At the DD-RSH-CAM level, Li on Ga's site in GaAl7N8 [Cm] (an ordered alloy) shows a nearest-neighbour Li–N distance, charge state +3 of 1.82 Å, a Li displacement from the ideal lattice site, charge state +3 of 0.53 Å, a nearest-neighbour Li–N distance, charge state +1 of 1.85 Å, a Li displacement from the ideal lattice site, charge state +1 of 0.15 Å, a nearest-neighbour Li–N distance, charge state 0 of 1.87 Å and a Li displacement from the ideal lattice site, charge state 0 of 0.24 Å.